SnTe(100) covered by CaTe(100) | r2SCAN+rVV10 | W$_{sep}$ 0.719 J/m2 | shortest distance across the interface 3.20 Å | dipole potential step across the interface -0.535 eV
Ti$_{2}$O$_{3}$(0001) covered by hexagonal C(0001) | r2SCAN+rVV10 | W$_{sep}$ 1.11 J/m2 | shortest distance across the interface 2.24 Å | contact potential 0.769 eV
Pnma SrZrO3(001) on Pnma LaYO3(100) | r2SCAN+rVV10 | W$_{sep}$ 2.71 J/m2 | shortest distance across the interface 2.09 Å | dipole potential step across the interface 0.00538 eV
BaO$_{2}$(001) covered by ZnTe(100) | r2SCAN+rVV10 | W$_{sep}$ 0.436 J/m2 | shortest distance across the interface 2.11 Å | dipole potential step across the interface 1.53 eV
CaMg$_{2}$Bi$_{2}$(0001) covered by Ge$_{4}$As$_{2}$Te$_{7}$(0001) | r2SCAN+rVV10 | W$_{sep}$ 0.478 J/m2 | shortest distance across the interface 2.94 Å | dipole potential step across the interface 0.227 eV
Ta$_{2}$N(0001) covered by HfB$_{12}$(111) | r2SCAN+rVV10 | W$_{sep}$ 8.59 J/m2 | shortest distance across the interface 2.38 Å | contact potential 1.22 eV
PbI$_{2}$(0001) [4H polytype] covered by CuNbO$_{3}$(021) | r2SCAN+rVV10 | W$_{sep}$ 0.256 J/m2 | shortest distance across the interface 2.97 Å | dipole potential step across the interface 0.338 eV
MnO$_{2}$(100) covered by Si(100) | r2SCAN+rVV10 | W$_{sep}$ 3.30 J/m2 | shortest distance across the interface 1.64 Å | dipole potential step across the interface -1.83 eV